We ran transition-state theory on optB88-vdW//r2SCAN+rVV10 on tetrakis(dimethylamido)hafnium adsorbed on a full inhibitor layer of trimethoxy(propyl)silane (bound by Si(nPr)(OMe)3 → SiC6H15O3* + ½ H2; 1.8 per nm²), less one molecule per cell, on clean Pt(111) (1.67 nm² supercell) (remark: not checked against measurements; with estimated vibrations) and found that its activation energy for molecular desorption from the Arrhenius equation at 250 °C is 3.11 eV, its log10 of the rate constant for non-dissociative desorption in s⁻¹ at 150 °C is -14.1, its log10 of the rate constant for non-dissociative desorption in s⁻¹ at 250 °C is -7.0 and its log10 of the rate constant for non-dissociative desorption in s⁻¹ at 350 °C is -2.2.
We ran rev-vdW-DF2 on SiH(NMe2)3 adsorbed on bare cubic TaN(100), distorted (0.65 intact molecules per nm²) (remark: the thin slab distorts; the surface is metastable, as it has a lower form) and found that its min. d(N–Ta), adsorbate N to surface Ta is 2.30 Å.
When the reaction Al(N(CH3)2)2(Cp)* → Al(N(CH3)2)2* + (Cp)* on Al-terminated RuAl(100) is calculated with RPBE//rev-vdW-DF2, the reaction barrier measured from the adsorbed reactant is 0.27 eV and the transition-state energy referenced to the vapour-phase reactant is -0.79 eV.
When a free-standing 0.63 nm diameter [2-1-10] nanowire of hexagonal Os (No. 194) (6-atom repeat unit, axial transport at 300 K) is calculated with PBEsol + non-self-consistent spin-orbit coupling on rescaled r2SCAN geometries (remark: not checked against measurements), the G_ball is 6.16 G₀, the ballistic conductance per unit cross-sectional area is 1.56 ×10¹⁵ S/m², the (G_bal/A)/(G_bal/A)_bulk is 1.39 and the σ/σ_bulk in the constant relaxation time approximation with τ = τ_bulk is 0.536.
When AlMe3 adsorbed on TiN(111), with a full layer of O in the places of the next N (1.08 intact molecules per nm²) is calculated with r2SCAN+rVV10 (remark: not checked against measurements; an idealized termination; counts from the monomer, though the vapour can be largely dimers; at best metastable, as a reacted form is lower in r2SCAN+rVV10; a bond of the surface opens), the energy of adsorption, negative when adsorption is favorable is -1.10 eV.
We ran rev-vdW-DF2//r2SCAN+rVV10 on the removal of one surface atom as GaCl3(g) on restructured amorphous InGaZnO4 surface bearing OH groups following uptake of 5.2 HCl per nm² (1.16 nm² surface cell) (remark: not checked against measurements; a rebuilt layer, which a real surface needn't reach; an upper bound; one patch of a glass that a learned potential made) and found that its removal energy at the easiest site found, with any ligands taken from the surface is 4.11 eV.
We ran transition-state theory with Eckart tunneling on ωB97M-V//ωB97X-D3(BJ) on the oxidative addition Ru(CO)4(g) + H2O(g) → RuH(OH)(CO)4(g) (remark: this method missed its lab check on rates; may be far slower at low pressure) and found that its base-10 logarithm of the limiting high-pressure rate constant k∞ in cm³ molecule⁻¹ s⁻¹ at 100 °C is -23.4, its base-10 logarithm of the limiting high-pressure rate constant k∞ in cm³ molecule⁻¹ s⁻¹ at 200 °C is -21.4, its base-10 logarithm of the limiting high-pressure rate constant k∞ in cm³ molecule⁻¹ s⁻¹ at 300 °C is -20.0 and its base-10 logarithm of the limiting high-pressure rate constant k∞ in cm³ molecule⁻¹ s⁻¹ at 400 °C is -18.9.
When a surface Al atom (bonded to 6 Ni and 2 Al, and to N of the adsorbate; 0.3 Å above the adsorbate-free surface's top heavy atom) beside intact adsorbed NMe3 on bare NiAl(110) (coverage 1.08 per nm²) is calculated with r2SCAN on r2SCAN+rVV10 geometries, the ground-state QTAIM charge of Al is 1.68 e and the Al Bader charge (core-hole state, incl. hole charge) is 0.27 e.
We ran ωB97M-V/C-PCM//B3LYP-D4 on the aqueous cleavage of the Si-O bond of SiF3-OAs(OH)2 (a cluster model of arsenic-doped oxide) by water (3 additional explicit water molecules, pure water, associative mechanism) (remark: this method missed its lab check) and found that its Gibbs free energy barrier at 25 °C (largest rise from the reactants or any preceding minimum) is 28.8 kJ/mol and its common logarithm of the transition-state theory (TST) rate per bond per second in pure water at 25 °C is 7.8.
We ran DFT-r2SCAN on the Be_Zr defect in monoclinic ZrO2 (No. 14) (charge state -2) (remark: such values missed their lab check) and found that its initial-state O 1s core-level binding energy shift relative to the pristine crystal for an atom 3.4 Å from the defect center is -0.27 eV.
When dissolved Ni in tetragonal Ta4N3 (No. 139) (ordered alloy, rich limits from the elemental phases or the onset of spontaneous vacancy formation, competing phases neglected) is calculated with PBEsol on r2SCAN geometries (remark: not checked against measurements; this route is in doubt), the Q_int (equilibrium, Ta-rich, from the most stable site) is 5.02 eV and the Q_int (equilibrium, N-rich, from the most stable site) is 6.03 eV.
When polar orthorhombic (space group No. 29) Hf0.5Zr0.5O2 with La on 6.25% of cation sites, compensating V_O on 1.56% and uncompensated V_O on 1.56% of O sites (fully relaxed Hf15Zr15La2O62 supercell, one special quasi-random structure) is calculated with r2SCAN+rVV10 (remark: the gap is narrow, which makes responses unsure), the ⟨Z*⟩ of La is 3.97 e, the ⟨Z*⟩ of Hf is 5.28 e, the ⟨Z*⟩ of Zr is 5.22 e and the ⟨Z*⟩ of O is -2.67 e.
When one impact of a neutral 14 eV Ar atom on (0001) surface of graphite (approach at 60° from perpendicular, extrapolated incoming path passing two first-layer C atoms at 1.38 and 1.31 Å, target temperature 0 K) is calculated with PBEsol molecular dynamics (remark: not checked against measurements; one trajectory, not a mean), the peak depth of the impinging Ar relative to the slab's highest atom (negative on the vacuum side) is -1.88 Å and the greatest recoil energy of any of the slab's atoms is 0.67 eV.
We ran DFT-r2SCAN on an O atom (bonded to 1 In, 1 Ga and 1 Zn; 3.90 Å from the defect) at interstitial H (charge +1; as a hydroxyl; nearest metals Zn at 2.4 Å, Zn at 2.4 Å, In at 2.5 Å, Zn at 2.8 Å and In at 2.9 Å) in amorphous In-Ga-Zn oxide (In:Ga:Zn = 5:1:6) (remark: such values missed their lab check; a learned potential made the glass) and found that its ¹⁷O quadrupole coupling constant (C_Q) is 4.21 MHz and its ηQ is 0.44.
When a C atom (in a molecule with no bond to the surface; bonded to 2 H, N and C) of intact adsorbed BuNH2 on a-SiO2 functionalized with OH at 4.1 groups/nm² (coverage 0.69 × 10¹⁴ cm⁻²) is calculated with PBEsol ΔSCF on r2SCAN+rVV10 geometries (remark: its lab check passed, but had no case like this; one small patch, and a learned potential made the glass; the surface is metastable, as it has a lower form), the C 1s XPS binding energy referred to the vacuum level of the surface before adsorption and calibrated to a single measured peak is 291.34 eV.
When the H_i defect in hexagonal BN (at the measured lattice, charge 0, spin 1/2, about C3v symmetry, nucleus: N with 3 B at 1.44 to 1.48 Å, 2.13 Å from the atom with the most spin, mean of 3 alike) is calculated with DFT-HSE06 (remark: this charge is never the stable one), the l = 1 component of the spin population in the atom's PAW sphere is 0.080 electrons.